Computed values

compound	space group	system	theory	remark	result
monoclinic C8H18N2O4	C2/m	-	rVV10	doubtful	hole effective mass (harmonic mean over directions) 4.163 mₑ
orthorhombic S	C2221	-	TASK	-	hole effective mass (harmonic mean over directions) 1.141 mₑ
Al5GaN5As	P1	+2.4% biaxial strain in the (001) plane, other dimensions held	GGA-PBEsol	-	hole effective mass (harmonic mean over directions) 0.722 mₑ; strain energy 15.84 meV atom⁻¹; mean biaxial stress (tension positive) 8.272 GPa
trigonal Pt2HfS6	P-31m	-	rev-vdW-DF2	-	hole effective mass (harmonic mean over directions) 0.693 mₑ; arithmetic mean of the Voigt and Reuss shear moduli 12.78 GPa; isotropic Young's modulus in the Voigt–Reuss–Hill (VRH) scheme 34.29 GPa; single-crystal elastic constant C11 111.8 GPa; single-crystal elastic constant C12 41.13 GPa